compound	symmetry	system	method	lattice thermal conductivity along the a axis within a single 100 nm grain [W/(m K)]	b-axis κ_ph within one 100 nm crystallite [W/(m K)]	lattice contribution to the thermal conductivity along c within one grain of size 100 nm [W/(m K)]
BaGa2SiS6	P1, triclinic	at T = 300 K	DFT-r2SCAN	0.82	0.91	0.83
LaPdSbO6	P312, trigonal	at T = 300 K	DFT-r2SCAN	6.7	6.7	4.9
mullite-type YMn2O5	-	at T = 600 K	r2SCAN+U	2.8	4.1	5.0
MgAu2F8	P21/c, monoclinic	at T = 300 K	DFT-r2SCAN	1.9	0.74	1.4